Computed values

Within r²SCAN, millerite (NiS) (R3m) is found to have an electronic DOS in a window of about ±0.4 eV centered on the Fermi energy of 0.502 states/eV per atom.
trigonal CoNi2Cu3 (P3m1, trigonal) was studied in r²SCAN, where its electronic DOS in a window of about ±0.4 eV centered on the Fermi energy equals 0.744 states/eV per atom, its spin polarization P close to the Fermi level equals -52.33 % and its maximum site-projected spin moment equals 1.920 Bohr magnetons.
Within optB86b-vdW, orthorhombic TiCoPtCu (Pmmm, orthorhombic) is found to have an electronic DOS in a window of about ±0.4 eV centered on the Fermi energy of 0.351 states/eV per atom.
Within optB88-vdW, monoclinic HfZr2MoC4 (Cm, monoclinic) is found to have an electronic DOS in a window of about ±0.4 eV centered on the Fermi energy of 0.337 states/eV per atom.